When monoclinic TiEuSiO5 [C2/c, no. 15] is calculated with r²SCAN, the total magnetic moment per atom is 0.88 μB/atom. We ran r2SCAN+rVV10 on tetragonal SnCdTl2Te4 [I-42m, no. 121] and found that its band gap pressure coefficient is -193 meV/GPa, its calculated band gap volume deformation potential is 5.08 eV, its calculated derivative of the smallest direct gap with respect to ln V is 3.88 eV and its bulk modulus is 26.3 GPa. When monoclinic Li2Cr2O7·2H2O [Cc, no. 9] is calculated with r²SCAN, the mean atoms-in-molecules (AIM) basin volume for Li is 3.4 Å³, the mean atoms-in-molecules (AIM) basin volume for Cr is 7.3 Å³, the mean atoms-in-molecules (AIM) basin volume for O is 18.7 Å³ and the mean atoms-in-molecules (AIM) basin volume for H is 1.9 Å³. We ran r²SCAN on tetragonal InIr2U2 [P4/mbm, no. 127] and found that its plasma frequency ω_p is 1.70 eV, its rms electron group velocity at E_F is 1.51 ×10⁵ m/s, its ρ·λ is 29.8 ×10⁻¹⁶ Ω m², its min. plasma freq. is 1.64 eV, its maximum plasma frequency is 1.81 eV and its ρ × λ (best axis) is 26.6 ×10⁻¹⁶ Ω m². When tetragonal VCs3Cl7 [P4/mbm, no. 127] is calculated with HSE06, the size of the largest magnetic moment inside any vanadium atomic sphere is 0.94 Bohr magnetons. We ran r²SCAN on tetragonal Pd7Co [I4/mmm, no. 139] and found that its principal component of the electric field gradient at the cobalt site is -3.44 ×10²¹ V/m², its η of the EFG at Co is 0.00, its abs(C_Q) for Co is 34.9 MHz and its frequency of the uppermost Co NQR line is 7.48 MHz. When apatite-type Pb5P3O12F is calculated with r²SCAN, the number of electrons in occupied 6s states per Pb atom is 1.9, the occupied Pb 6s band centre relative to the VBM is -4.95 eV, the number of electrons in occupied 6p states per Pb atom is 0.8, the occupied Pb 6p band centre relative to the VBM is -3.61 eV, the number of electrons in occupied 3p states per P atom is 1.0 and the occupied P 3p band centre relative to the VBM is -5.04 eV. We ran r²SCAN on tetragonal Ga2MnSe4 [I-4, no. 82] and found that its formation energy is -0.79 eV atom⁻¹. When tetragonal FeEuOSe [P4/nmm, no. 129] is calculated with r²SCAN, the formation energy is -1.83 eV atom⁻¹. We ran r²SCAN on Cu2Al6O5(BO3)4 [Cm] and found that its B–O nearest-neighbor distance is 1.36 Å, its Al–O nearest-neighbor distance is 1.79 Å and its Cu–O nearest-neighbor distance is 1.86 Å. We ran r2SCAN+rVV10 shifted to the HSE06 gap on triclinic C14H13IN2PdS [P-1, no. 2] and found that its calculated offset of the absorption onset above the band gap is 0.03 eV, its direct absorption onset at α = 10 μm⁻¹ is 2.58 eV, its linear absorption coefficient (direct transitions, 589 nm) is 0.00 per μm and its theoretical maximum power conversion efficiency of a 0.5 μm thick solar cell from direct absorption is 15.8 %. We ran r²SCAN on orthorhombic InAg5Eu [Pnma, no. 62] and found that its abs(C_Q) for In is 99.2 MHz and its frequency of the uppermost In NQR line is 16.2 MHz. When hexagonal Sr3SbN [P63/mmc, no. 194] is calculated with r2SCAN+rVV10, the average QTAIM charge of Sr is 1.34 e, the average QTAIM charge of Sb is -2.10 e and the average QTAIM charge of N is -1.93 e. When Ba3CrTa2O9 [C2/m] is calculated with r2SCAN+U, the effective mass of holes at 4° to the bc-plane normal is 19 m₀ and the m*_h,b is 34 m₀. When rhombohedral Cu3Ir2 [R-3m, no. 166] is calculated with r²SCAN, the L* value is 87, the a* value is 1, the color parameter b* is 3 and the C* value in CIELAB color space is 3. We ran r2SCAN+U shifted to the HSE06 gap on monoclinic V2YCaO6 [P21, no. 4] and found that its refractive index for 589 nm light polarised parallel to the c-axis is 2.34, its real part of the refractive index for E ∥ b at 589 nm is 4.49 and its n(589 nm) for E ⊥ bc is 4.47. We ran r2SCAN+rVV10 on C28H22N2Nd2O18 [P-1] and found that its incompressibility is 30 GPa. We ran r²SCAN on cubic RhScBa2O6 [Fm-3m, no. 225] and found that its principal component of the electric field gradient at the barium site is 0.00 ×10²¹ V/m², its principal component of the electric field gradient at the scandium site is 0.00 ×10²¹ V/m², its principal component of the electric field gradient at the rhodium site is 0.00 ×10²¹ V/m², its principal component of the electric field gradient at the oxygen site is 8.07 ×10²¹ V/m², its η of the EFG at O is 0.00 and its abs(C_Q) for O is 4.99 MHz. When Ce2Si2O7 [P21/c] is calculated with r2SCAN+U, the effective electron mass in the b direction is 22 m₀. We ran r²SCAN on orthorhombic CuLiNa4F8 [Cmmm, no. 65] and found that its formation energy is -2.65 eV atom⁻¹. We ran r2SCAN+rVV10 on triclinic C34H30O8 [P-1, no. 2] and found that its mean atomic volume is 9.4 Å^3/atom. When rhombohedral GaAuBa2 [R3m, no. 160] is calculated with r2SCAN+rVV10, the μ_Ga is 0.05 Bohr magnetons. We ran r²SCAN on tetragonal Rh2MnW [I4/mmm, no. 139] and found that its modulus of the Mn atomic spin moment with SO coupling is 3.55 Bohr magnetons. We ran r2SCAN+rVV10 on rhombohedral La8P3SeS4 [R-3m, no. 166] and found that its La 5d partial density of states at the Fermi level per eV per La atom is 0.50, its La 4f partial density of states at the Fermi level per eV per La atom is 0.094, its P 3p partial density of states at the Fermi level per eV per P atom is 0.059, its Se 4p partial density of states at the Fermi level per eV per Se atom is 0.052 and its S 3p partial density of states at the Fermi level per eV per S atom is 0.047. We ran r²SCAN on monoclinic AuAgMg3 [C2/m, no. 12] and found that its average QTAIM charge of Mg is 1.45 e, its average QTAIM charge of Ag is -1.83 e and its average QTAIM charge of Au is -2.53 e. We ran r²SCAN on tetragonal Rh3TiLa2P4 [P-4m2, no. 115] and found that its mean atomic volume is 17.5 Å^3/atom. We ran HSE06 on monoclinic ULiK2Se4 [P2/m, no. 10] and found that its calculated smallest valence-to-conduction band separation at the same k-point is 1.87 eV. When ZrRhGa [Pnma] is calculated with r²SCAN, the principal component of the electric field gradient at the gallium site is 4.83 ×10²¹ V/m², the η of the EFG at Ga is 0.27, the abs(C_Q) for Ga is 20.0 MHz and the frequency of the uppermost Ga NQR line is 10.1 MHz. We ran r²SCAN on hexagonal Zn3Pt2Hf [P6/mmm, no. 191] and found that its unscreened intraband plasma energy is 5.10 eV, its minimum unscreened plasma energy over polarizations is 3.76 eV, its lowest plasmon energy is 12.59 eV, its Q_LSP (−ε′/ε″) at 633 nm is 0.48, its solar-weighted absorptance of an optically thick sample is 39 % and its visible light transmission (VLT) through a 10 nm film is 32 %. We ran r2SCAN+U+rVV10 on NiSO4 [P21/m] and found that its average QTAIM charge of Ni is 1.41 e, its average QTAIM charge of S is 4.02 e and its average QTAIM charge of O is -1.36 e. When rhombohedral Bi2AgSbO6 [R3, no. 146] is calculated with r²SCAN, the average QTAIM charge of Ag is 0.64 e, the average QTAIM charge of Bi is 1.96 e, the average QTAIM charge of Sb is 2.96 e and the average QTAIM charge of O is -1.26 e. We ran r²SCAN on tetragonal InAu2Tb2 [P4/mbm, no. 127] and found that its reflectivity for light of wavelength 450 nm is 48 %, its reflectivity for light of wavelength 550 nm is 45 %, its reflectivity for light of wavelength 633 nm is 63 % and its reflectivity for light of wavelength 650 nm is 64 %.